DFT results

substitutional Si on the Al site at the 180° domain wall lying in the (21-30) plane of wurtzite AlN, IDB* kinked at intervals of 2½ cells, wall step carried by those kinks, +4% equibiaxial strain normal to P, charge +1, areal defect density on the wall of 1 per 83 Å²; r2SCAN+rVV10; shortest bond of Si (at its best place at the wall): 1.78 Å; Bader charge of Si (at its best place at the wall): 3.13 e; shortest bond of Si (in its preferred domain): 1.78 Å; Bader charge of Si (in its preferred domain): 3.12 e